Calculated properties

Q: What does PBEsol give for an interstitial O atom at the 48.9° asymmetric Σ51 grain boundary (1 -4 0)/(-10 -2 7) of bcc Mo (site ranked 63 of 121 by stability with a machine-learned interatomic potential (1 = most stable), 0.81 solute atoms/nm²) (remark: not checked against measurements)?
A: The E_seg relative to the most stable site in bulk Mo (negative if bound) is -1.64 eV.